Simulation summary

Task: estimate the DFT-LDA result for Ga$_2$NP (R3m, #160).
Answer: formation energy -0.34 eV/atom